Computed values

In$_{2}$Pt$_{3}$Sb in Cmcm | DFT (r2SCAN) | volume 20.4 Å³ per atom
As$_{3}$Ga$_{2}$In$_{3}$Sb$_{2}$ in Imm2 | PET-MAD-S 1.6 (machine-learned potential) | volume 28.6 Å³ per atom
AlC$_{2}$HgNb$_{4}$ in Amm2 | DFT (r2SCAN) | volume 15.2 Å³ per atom
AgBC$_{4}$N$_{4}$ (silver tetracyanoborate) in P-43m | DFT (PBEsol) | volume 18.4 Å³ per atom